Relaxed structures from a DFT study of the reaction O2 → O* + O* (dissociative adsorption) on bare Ta(110)

They can include metastable forms and reference structures, such as a clean host or a free molecule. Learned potentials proposed many of the starting structures, and made any amorphous part.

A slab (O2Ta64), relaxed in r2SCAN+rVV10 with the first 32 atoms held:
66
Lattice="11.4097 0 0 -3.8032 10.7572 0 0 0 25" pbc="T T F"
Ta 0.951 1.345 6
Ta 3.803 1.345 6
Ta 6.656 1.345 6
Ta 9.508 1.345 6
Ta 0 4.034 6
Ta 2.852 4.034 6
Ta 5.705 4.034 6
Ta 8.557 4.034 6
Ta -0.951 6.723 6
Ta 1.902 6.723 6
Ta 4.754 6.723 6
Ta 7.606 6.723 6
Ta -1.902 9.412 6
Ta 0.951 9.412 6
Ta 3.803 9.412 6
Ta 6.656 9.412 6
Ta 0 0 8.329
Ta 2.852 0 8.329
Ta 5.705 0 8.329
Ta 8.557 0 8.329
Ta -0.951 2.689 8.329
Ta 1.902 2.689 8.329
Ta 4.754 2.689 8.329
Ta 7.606 2.689 8.329
Ta -1.902 5.379 8.329
Ta 0.951 5.379 8.329
Ta 3.803 5.379 8.329
Ta 6.656 5.379 8.329
Ta -2.852 8.068 8.329
Ta 0 8.068 8.329
Ta 2.852 8.068 8.329
Ta 5.705 8.068 8.329
Ta 9.496 1.348 10.643
Ta 8.569 4.03 10.643
Ta -0.952 6.716 10.643
Ta 1.903 6.73 10.638
Ta 7.622 6.72 10.629
Ta 0.95 9.406 10.638
Ta 3.804 9.42 10.643
Ta 6.641 9.416 10.629
Ta 3.785 1.336 10.662
Ta 6.654 1.34 10.656
Ta 0.935 1.359 10.665
Ta 0.001 4.039 10.656
Ta 2.87 4.043 10.663
Ta 5.721 4.02 10.665
Ta 4.767 6.708 10.662
Ta -1.915 9.428 10.661
Ta 11.286 0.033 12.903
Ta 4.795 2.59 12.88
Ta 7.648 2.659 12.89
Ta 10.417 2.72 12.889
Ta 1.861 2.788 12.88
Ta 6.78 5.346 12.903
Ta -1.874 5.407 12.902
Ta 2.957 7.982 12.919
Ta 5.753 8.039 12.861
Ta 8.509 8.096 12.861
Ta -0.104 8.153 12.919
Ta 4.726 10.728 12.901
Ta 2.661 0.136 12.959
Ta 3.995 5.242 12.959
Ta 1.03 5.451 12.971
Ta 1.823 10.685 12.971
O 2.551 6.322 13.993
O 0.302 9.813 13.993

A slab (O2Ta64), relaxed in r2SCAN+rVV10 with the first 32 atoms held:
66
Lattice="11.4097 0 0 -3.8032 10.7572 0 0 0 25" pbc="T T F"
Ta 0.951 1.345 6
Ta 3.803 1.345 6
Ta 6.656 1.345 6
Ta 9.508 1.345 6
Ta 0 4.034 6
Ta 2.852 4.034 6
Ta 5.705 4.034 6
Ta 8.557 4.034 6
Ta -0.951 6.723 6
Ta 1.902 6.723 6
Ta 4.754 6.723 6
Ta 7.606 6.723 6
Ta -1.902 9.412 6
Ta 0.951 9.412 6
Ta 3.803 9.412 6
Ta 6.656 9.412 6
Ta 0 0 8.329
Ta 2.852 0 8.329
Ta 5.705 0 8.329
Ta 8.557 0 8.329
Ta -0.951 2.689 8.329
Ta 1.902 2.689 8.329
Ta 4.754 2.689 8.329
Ta 7.606 2.689 8.329
Ta -1.902 5.379 8.329
Ta 0.951 5.379 8.329
Ta 3.803 5.379 8.329
Ta 6.656 5.379 8.329
Ta -2.852 8.068 8.329
Ta 0 8.068 8.329
Ta 2.852 8.068 8.329
Ta 5.705 8.068 8.329
Ta 6.663 1.337 10.627
Ta 9.512 1.34 10.638
Ta 0.936 1.357 10.648
Ta 3.792 1.358 10.642
Ta 2.843 4.043 10.634
Ta 5.707 4.037 10.643
Ta 8.557 4.034 10.638
Ta 1.885 6.73 10.648
Ta 4.742 6.739 10.643
Ta 7.585 6.724 10.65
Ta 3.794 9.406 10.643
Ta -0.005 4.053 10.67
Ta -0.966 6.744 10.702
Ta -1.923 9.432 10.68
Ta 0.926 9.425 10.663
Ta 6.644 9.414 10.651
Ta 5.713 0.019 12.855
Ta 11.383 0.047 12.889
Ta 2.802 0.137 12.928
Ta 4.841 2.639 12.852
Ta 7.641 2.645 12.874
Ta -0.963 2.727 12.861
Ta 3.798 5.314 12.931
Ta 6.654 5.336 12.909
Ta 9.386 5.412 12.899
Ta 5.661 8.026 12.898
Ta 8.402 8.11 12.922
Ta 4.757 10.718 12.874
Ta 1.884 2.791 12.96
Ta 0.806 5.557 13.013
Ta 2.748 8.062 12.951
Ta -0.226 8.278 12.976
O 2.277 4.501 14.005
O 1.235 7.257 14.024

A slab (O2Ta64), relaxed in r2SCAN+rVV10 with the first 32 atoms held:
66
Lattice="11.4097 0 0 -3.8032 10.7572 0 0 0 25" pbc="T T F"
Ta 0.951 1.345 6
Ta 3.803 1.345 6
Ta 6.656 1.345 6
Ta 9.508 1.345 6
Ta 0 4.034 6
Ta 2.852 4.034 6
Ta 5.705 4.034 6
Ta 8.557 4.034 6
Ta -0.951 6.723 6
Ta 1.902 6.723 6
Ta 4.754 6.723 6
Ta 7.606 6.723 6
Ta -1.902 9.412 6
Ta 0.951 9.412 6
Ta 3.803 9.412 6
Ta 6.656 9.412 6
Ta 0 0 8.329
Ta 2.852 0 8.329
Ta 5.705 0 8.329
Ta 8.557 0 8.329
Ta -0.951 2.689 8.329
Ta 1.902 2.689 8.329
Ta 4.754 2.689 8.329
Ta 7.606 2.689 8.329
Ta -1.902 5.379 8.329
Ta 0.951 5.379 8.329
Ta 3.803 5.379 8.329
Ta 6.656 5.379 8.329
Ta -2.852 8.068 8.329
Ta 0 8.068 8.329
Ta 2.852 8.068 8.329
Ta 5.705 8.068 8.329
Ta 0.951 1.344 10.638
Ta 3.811 1.325 10.649
Ta 9.502 1.347 10.638
Ta 8.574 4.024 10.649
Ta -0.94 6.717 10.634
Ta 1.914 6.71 10.649
Ta 7.623 6.717 10.643
Ta -1.899 9.415 10.643
Ta 0.969 9.406 10.643
Ta 3.799 9.402 10.643
Ta 6.646 9.417 10.626
Ta 6.661 1.335 10.651
Ta 0.019 4.036 10.67
Ta 2.877 4.026 10.701
Ta 5.73 4.019 10.679
Ta 4.775 6.704 10.662
Ta 11.358 0.018 12.873
Ta 1.974 2.587 12.898
Ta 4.846 2.558 12.921
Ta -0.911 2.688 12.86
Ta 7.659 2.68 12.89
Ta 6.8 5.376 12.927
Ta -0.062 8.039 12.932
Ta 5.718 8.082 12.854
Ta 8.48 8.133 12.852
Ta -0.99 10.742 12.909
Ta 1.875 10.702 12.898
Ta 4.716 10.748 12.873
Ta 4.075 5.237 12.976
Ta 1.168 5.301 13.014
Ta -1.801 5.398 12.962
Ta 2.88 7.969 12.951
O -0.32 6.336 14.008
O 2.626 6.274 14.026

A slab (O2Ta64), relaxed in r2SCAN+rVV10 with the first 32 atoms held:
66
Lattice="11.4097 0 0 -3.8032 10.7572 0 0 0 25" pbc="T T F"
Ta 0.951 1.345 6
Ta 3.803 1.345 6
Ta 6.656 1.345 6
Ta 9.508 1.345 6
Ta 0 4.034 6
Ta 2.852 4.034 6
Ta 5.705 4.034 6
Ta 8.557 4.034 6
Ta -0.951 6.723 6
Ta 1.902 6.723 6
Ta 4.754 6.723 6
Ta 7.606 6.723 6
Ta -1.902 9.412 6
Ta 0.951 9.412 6
Ta 3.803 9.412 6
Ta 6.656 9.412 6
Ta 0 0 8.329
Ta 2.852 0 8.329
Ta 5.705 0 8.329
Ta 8.557 0 8.329
Ta -0.951 2.689 8.329
Ta 1.902 2.689 8.329
Ta 4.754 2.689 8.329
Ta 7.606 2.689 8.329
Ta -1.902 5.379 8.329
Ta 0.951 5.379 8.329
Ta 3.803 5.379 8.329
Ta 6.656 5.379 8.329
Ta -2.852 8.068 8.329
Ta 0 8.068 8.329
Ta 2.852 8.068 8.329
Ta 5.705 8.068 8.329
Ta 6.662 1.348 10.644
Ta -0.008 4.043 10.644
Ta 2.844 4.048 10.63
Ta 5.713 4.021 10.629
Ta 8.565 4.026 10.645
Ta 1.895 6.721 10.644
Ta 0.957 9.416 10.639
Ta 3.797 9.409 10.639
Ta 9.504 1.342 10.657
Ta 0.932 1.355 10.664
Ta 3.784 1.352 10.662
Ta -0.947 6.726 10.656
Ta 4.773 6.716 10.661
Ta 7.625 6.714 10.665
Ta -1.899 9.432 10.662
Ta 6.653 9.393 10.663
Ta 11.304 0.006 12.878
Ta 5.589 0.069 12.919
Ta 4.711 2.726 12.861
Ta 7.589 2.655 12.901
Ta 10.415 2.718 12.892
Ta 1.829 2.795 12.901
Ta 3.845 5.344 12.861
Ta 6.726 5.271 12.903
Ta -1.859 5.351 12.892
Ta 0.968 5.415 12.901
Ta 2.969 8 12.92
Ta -2.746 8.065 12.88
Ta 2.662 0.135 12.959
Ta 5.897 7.932 12.959
Ta 0.041 8.164 12.971
Ta 4.713 10.661 12.972
O 4.401 8.935 13.993
O 0.357 9.889 13.994
